First-principles data

## initially bare 4H-SiC(112̄0) after adsorption of 14.9 Cl per nm², 1.07 nm² cell
RPBE//r²SCAN+rVV10 results
remark: a rebuilt layer, which a real surface needn't reach; r2SCAN+rVV10 missed its lab check on level shifts
shift of the vacuum level from the unmodified surface (against the potential deep in the slab): 0.78 eV

## N vacancy with added 2 H near the interface of pseudomorphic Al0.25Ga0.75N on GaN(0001), 1.0 Å into the Al0.25Ga0.75N from interface 1, the Ga face, (0001), of GaN against Al0.25Ga0.75N
TASK results
remark: one site in one model; a metastable level in HSE06; the same calculation in HSE06 missed its lab check
transition level above valence band of GaN (+3/+2): 1.93 eV
transition level above valence band of GaN (0/-1): 2.78 eV

## gas-phase adduct of W(OH)Cl₅ with H₂O preceding protonolysis to W(OH)₂Cl₄ and HCl, singlet
ωB97X-D3(BJ) results
entropy at 298 K and 1 bar relative to the separated reactants: -130.8 J/(mol K)
H-O distance (additional bond between the two reactants): 1.50 Å
H-O Mayer bond order (additional bond between the two reactants): 0.23
total Hirshfeld charge on the first reactant's atoms: -0.16 e

## cubic palladium (space group Fm3̄m, No. 225), one helium atom captured by a single vacancy, He next to 12 Pd, including the vacancy's formation, He taken from He gas
r²SCAN results
remark: not checked against measurements; run without spin, though r2SCAN would give the crystal moments
solution energy (without zero-point energy): 2.27 eV
solution energy (with zero-point energy): 2.34 eV

## near-interface H-decorated N_C defect in the polar-face SiO₂/4H-SiC stack, 3.9 Å into the 4H-SiC from interface 1, the Si face, (0001), of 4H-SiC against SiO2
HSE results
remark: one site in one model; the passivant doesn't stay bonded at the defect; its depth differs with its charge; not checked against measurements
binding energy (positive if bound) relative to interstitial H 7.0 Å into the 4H-SiC (Fermi level at the VBM of 4H-SiC): -0.36 eV

## θ-TaN(0001) terminated by a full layer of NH at the sites of the next N layer, reaction N-Ta(NMe2)4* + H → N-Ta(NMe2)3(NMeCH2)* + H2 (hydrogen abstraction by a radical; following N-H* + Ta(NMe2)5 → N-Ta(NMe2)4* + HNMe2; the grafted Ta is bonded to one N of the surface), 0.89 nm² cell
rev-vdW-DF2//r²SCAN+rVV10 results
remark: not checked against measurements; its electronic state is in doubt
activation barrier (from the adsorbed state): -0.02 eV
transition-state energy (relative to the separated reactants): -0.21 eV
reverse barrier (from the adsorbed products): 0.93 eV
overall barrier (largest rise from any state to a later one, desorption included): 0.07 eV

## GaN(0001) surface with Cl at three-quarter coverage with respect to the top Ga layer, one impact of a neutral 25 eV Ar atom, incident along the normal, aimed at a point 0.1 Å from the highest Ga atom, on a line that passes 1.78 Å from Cl 1.8 Å above the top and 1.85 Å from Cl 1.8 Å above the top, slab at 0 K
PBEsol on r²SCAN geometries results
remark: not checked against measurements; one trajectory, not a mean
lasting energy change (of the relaxed slab and whatever left it, at rest, over the untouched slab and the free projectile): 3.65 eV

## antiparallel bilayer of H-WTe2 in AbA BaB stacking, sites lettered from the bottom, anions in capitals
optB86b-vdW results
remark: not checked against measurements
valence band maximum relative to the vacuum above: -4.807 eV
conduction band minimum relative to the vacuum above: -3.788 eV

## amorphous In-Ga-Zn-O (In:Ga:Zn = 10:1:1), O atom (neighbours In at 2.16 Å (which has 5 O), In at 2.18 Å (5 O), Zn at 2.22 Å (5 O), In at 2.29 Å (6 O); 2.15 Å from the defect) at an O vacancy (charge +2; the missing O was bonded to 2 In and 1 Zn; nearest metals Zn at 1.7 Å, In at 2.5 Å, In at 2.6 Å, In at 3.4 Å and In at 3.5 Å)
LAK with a full core hole on r²SCAN geometries results
remark: such values missed their lab check; a learned potential made the glass
shift of the onset of the O K-edge absorption (relative to the same atom without the defect): -0.04 eV
shift of the centroid of the O K-edge absorption (relative to the same atom without the defect): -0.14 eV

## clean InN(0001)-(2×2) surface with In adatoms, reaction N2H4(g) → N2H3* + H* (dissociative adsorption; N2H3 goes to the In rest atom and H to the In adatom) at an adatom and the nearest rest atom (bare In and bare In), 1.30 nm² cell
transition-state theory on r²SCAN+rVV10 results
remark: this method missed its lab check on barriers; its electronic state is in doubt
log10 of the rate of crossing the barrier in s⁻¹ (from the gas at 1 Torr, per free site, 550 °C): 4.0
log10 of the rate of crossing the barrier in s⁻¹ (from the gas at 1 Torr, per free site, 700 °C): 3.7

## tetragonal Al₃Os₂ (space group I4/mmm, No. 139), suspended (101)-oriented film, 1.27 nm in thickness,, 21 atomic layers, both faces Al-terminated and cut 0.59 Å above the next Al layer, 300 K, current along [010]
r²SCAN results
remark: not checked against measurements; magnetic here, unlike the bulk, perhaps spuriously; functionals differ widely on its moments
ballistic conductance per width (Fermi level shifted by -0.2 eV): 7.64 G₀/nm
ballistic conductance per width (Fermi level shifted by -0.1 eV): 7.07 G₀/nm
ballistic conductance per width (Fermi level shifted by +0.1 eV): 7.50 G₀/nm
ballistic conductance per width (Fermi level shifted by +0.2 eV): 7.70 G₀/nm

## a-HfO₂-coated a-InGaZn₄O₇, O atom (bonded to 2 Zn at 1.92 to 2.12 Å and 1 In at 2.12 Å; 5.1 Å from the defect's centre; 2.5 Å into the amorphous InGaZn4O7 from the interface) at N on O's site with added H (charge 0; 6.8 Å into the amorphous InGaZn4O7 from the interface) in a stack
HSE06 ΔSCF results
remark: atoms' shifts narrowly missed their lab check; one small model of the interface
core-level O 1s binding-energy shift (relative to the mean line inside the amorphous InGaZn4O7 without the defect): -0.47 eV